Calculations on In(CH3)3 + CH3SH → In(CH3S)(CH3)2 + CH4 (gas-phase protonolysis) with transition-state theory with Eckart tunneling on PW6B95-D3(BJ)//ωB97X-D3(BJ) (remark: the same calculation in ωB97M-V missed its lab check on rates) yield a log10(k∞/cm³ molecule⁻¹ s⁻¹) at 100 °C of -19.8, a log10(k∞/cm³ molecule⁻¹ s⁻¹) at 200 °C of -18.8, a log10(k∞/cm³ molecule⁻¹ s⁻¹) at 300 °C of -18.0 and a log10(k∞/cm³ molecule⁻¹ s⁻¹) at 400 °C of -17.5. With transition-state theory with Eckart tunneling on CCSD(T)//ωB97X-D3(BJ), we obtain for the vapor-phase oxidative addition (OA) step IrH(CO)3 + SiH2Cl2 → IrH(SiH2Cl)Cl(CO)3 (remark: the same calculation in ωB97M-V missed its lab check on rates; may be far slower at low pressure; its basis overbinds saddles with such heavy atoms, so the barrier is probably too low) a log10(k∞/cm³ molecule⁻¹ s⁻¹) at 100 °C of -23.9, a log10(k∞/cm³ molecule⁻¹ s⁻¹) at 200 °C of -22.1, a log10(k∞/cm³ molecule⁻¹ s⁻¹) at 300 °C of -21.0 and a log10(k∞/cm³ molecule⁻¹ s⁻¹) at 400 °C of -20.1. Calculations on the vapor-phase oxidative addition (OA) step Co(CO)2(NO) + HBr → CoHBr(CO)2(NO) with transition-state theory with Eckart tunneling on PW6B95-D3(BJ)//ωB97X-D3(BJ) (remark: the same calculation in ωB97M-V missed its lab check on rates; spin-contaminated; overstated, as the saddle lies below the reactants; may be far slower at low pressure) yield a log10(k∞/cm³ molecule⁻¹ s⁻¹) at 100 °C of -12.7, a log10(k∞/cm³ molecule⁻¹ s⁻¹) at 200 °C of -12.8, a log10(k∞/cm³ molecule⁻¹ s⁻¹) at 300 °C of -12.9 and a log10(k∞/cm³ molecule⁻¹ s⁻¹) at 400 °C of -13.0. Calculations on the insertion reaction SiF4 + GeH2 → GeH2FSiF3 in the gas phase with transition-state theory with Eckart tunneling on CCSD(T)//ωB97X-D3(BJ) (remark: the same calculation in ωB97M-V missed its lab check on rates; may be far slower at low pressure; its basis overbinds saddles with such heavy atoms, so the barrier is probably too low) yield a log10(k∞/cm³ molecule⁻¹ s⁻¹) at 100 °C of -21.3, a log10(k∞/cm³ molecule⁻¹ s⁻¹) at 200 °C of -19.5, a log10(k∞/cm³ molecule⁻¹ s⁻¹) at 300 °C of -18.3 and a log10(k∞/cm³ molecule⁻¹ s⁻¹) at 400 °C of -17.4. Calculations on GeH3Cl + AlH3 → GeH4 + AlH2Cl (gas-phase ligand exchange) with transition-state theory with Eckart tunneling on PW6B95-D3(BJ)//ωB97X-D3(BJ) (remark: not checked against measurements; overstated, as the saddle lies below the reactants) yield a log10(k∞/cm³ molecule⁻¹ s⁻¹) at 100 °C of -11.6, a log10(k∞/cm³ molecule⁻¹ s⁻¹) at 200 °C of -11.9, a log10(k∞/cm³ molecule⁻¹ s⁻¹) at 300 °C of -12.0 and a log10(k∞/cm³ molecule⁻¹ s⁻¹) at 400 °C of -12.1. With transition-state theory with Eckart tunneling on ωB97M-V//ωB97X-D3(BJ), we obtain for the gas-phase oxidative addition Ru(CH3)Cp(CO) + CH4 → RuH(CH3)2Cp(CO) (remark: this method missed its lab check on rates; one step's saddle wasn't found in DFT; may be far slower at low pressure) a log10(k∞/cm³ molecule⁻¹ s⁻¹) at 100 °C of -16.3, a log10(k∞/cm³ molecule⁻¹ s⁻¹) at 200 °C of -15.8, a log10(k∞/cm³ molecule⁻¹ s⁻¹) at 300 °C of -15.4 and a log10(k∞/cm³ molecule⁻¹ s⁻¹) at 400 °C of -15.1. With transition-state theory with Eckart tunneling on ωB97M-V//ωB97X-D3(BJ), we obtain for the gas-phase abstraction Rh(EtCp)(cod) + H → Rh(cyclo[C(CH2CH2)CHCHCHCH])(cod) + H2 (cod: 1,5-cyclooctadiene) (remark: not checked against measurements) a log10(k∞/cm³ molecule⁻¹ s⁻¹) at 100 °C of -16.0, a log10(k∞/cm³ molecule⁻¹ s⁻¹) at 200 °C of -15.0, a log10(k∞/cm³ molecule⁻¹ s⁻¹) at 300 °C of -14.2 and a log10(k∞/cm³ molecule⁻¹ s⁻¹) at 400 °C of -13.7. Calculations on the gas-phase ligand exchange BCl3 + Si(CH3)3(N(CH3)2) → BCl2N(CH3)2 + SiCl(CH3)3 with transition-state theory with Eckart tunneling on PW6B95-D3(BJ)//ωB97X-D3(BJ) (remark: not checked against measurements; overstated, as the saddle lies below the reactants) yield a log10(k∞/cm³ molecule⁻¹ s⁻¹) at 100 °C of -17.3, a log10(k∞/cm³ molecule⁻¹ s⁻¹) at 200 °C of -17.1, a log10(k∞/cm³ molecule⁻¹ s⁻¹) at 300 °C of -17.0 and a log10(k∞/cm³ molecule⁻¹ s⁻¹) at 400 °C of -16.9.